crystal  symmetry  method  result
Ca₂MnPt₃Si₄  P-4m2, #115  r2SCAN  average Bader volume per Ca atom 12.8 Å^3; average Bader volume per Mn atom 13.3 Å^3; average Bader volume per Pt atom 25.9 Å^3; average Bader volume per Si atom 14.1 Å^3
LaMn₂B₆  Immm, #71  r2SCAN  average Bader volume per La atom 17.7 Å^3; average Bader volume per Mn atom 9.0 Å^3; average Bader volume per B atom 8.5 Å^3
GaNb2Te4  C2/m  r2SCAN+rVV10  average Bader volume per Ga atom 20.9 Å^3; average Bader volume per Nb atom 15.8 Å^3; average Bader volume per Te atom 32.7 Å^3
pentavanadium trisilicide  I4/mcm, #140  r2SCAN  average Bader volume per V atom 10.9 Å^3; average Bader volume per Si atom 16.5 Å^3
MgInGaO₄  R3m, #160  r2SCAN  average Bader volume per Mg atom 4.9 Å^3; average Bader volume per In atom 11.8 Å^3; average Bader volume per Ga atom 8.0 Å^3; average Bader volume per O atom 14.1 Å^3
Pb2Sb2O7  Fd-3m  r2SCAN  average Bader volume per Pb atom 19.9 Å^3; average Bader volume per Sb atom 9.4 Å^3; average Bader volume per O atom 13.6 Å^3
Cs2ThI4Br2  C2/m  r2SCAN+rVV10  average Bader volume per Cs atom 40.9 Å^3; average Bader volume per Th atom 22.1 Å^3; average Bader volume per I atom 52.1 Å^3; average Bader volume per Br atom 41.5 Å^3
RhPt₃Sn  Cmcm, #63  r2SCAN  average Bader volume per Rh atom 14.9 Å^3; average Bader volume per Pt atom 16.8 Å^3; average Bader volume per Sn atom 13.5 Å^3